AgMg2F5 (space group No. 63) / r2SCAN / compression modulus 77 GPa
Ti3NbIn2C2 (space group P3m1) / Meep, on r2SCAN / ER of the wire-grid polarizer (WGP) at 365 nm 29.8 dB / pass-axis transmittance of the wire grid at 365 nm 65 %